rhombohedral Y8GeP3Te4 (R-3m), neutral native Y interstitial, 32-atom supercell by r²SCAN => density of states within about 0.4 eV of the Fermi level 0.403 states/eV per atom
RhCoNiAl3 (P4mm) by SCAN+rVV10 => density of states within about 0.4 eV of the Fermi level 0.308 states/eV per atom, spin polarisation near the Fermi level 19.37 %, largest spin moment on one atom 0.788 μB
Ti4SnBiN2 (P-6m2), neutral N vacancy, 32-atom cell by HSE06 => density of states within about 0.4 eV of the Fermi level 0.499 states/eV per atom
hexagonal Mo2Ga2C (P63/mmc) by r²SCAN+SOC => density of states within about 0.4 eV of the Fermi level 0.396 states/eV per atom
tetragonal MgAu6 (P4/mmm) by AM05 => density of states within about 0.4 eV of the Fermi level 0.283 states/eV per atom
orthorhombic TaVMo (Imma) by HSE06 => density of states within about 0.4 eV of the Fermi level 0.370 states/eV per atom
tetragonal La4SbSe3 (I4/mmm), Bi-on-Sb substitution, 1 in every 5 substituted by LDA => density of states within about 0.4 eV of the Fermi level 0.604 states/eV per atom
monoclinic ordered Sn0.25Ge0.75 (C2), neutral vacancy on the Ge sublattice (site 5 of 5), 36-atom supercell by LDA => density of states within about 0.4 eV of the Fermi level 0.218 states/eV per atom
tetragonal Mg2MoPd9 (P4/mmm) by HSE06 => density of states within about 0.4 eV of the Fermi level 0.451 states/eV per atom
SrPdSb (P63/mmc), Sn substituting for Sb, 1 in 8 by LDA => density of states within about 0.4 eV of the Fermi level 0.675 states/eV per atom
tetragonal La14YAl (P4/mmm), neutral vacancy on the La sublattice (site 3 of 5), 32-atom supercell by HSE06 => density of states within about 0.4 eV of the Fermi level 1.242 states/eV per atom
WP2 (Cmc21), Al substituting for W, 25% Al by AM05 => density of states within about 0.4 eV of the Fermi level 0.300 states/eV per atom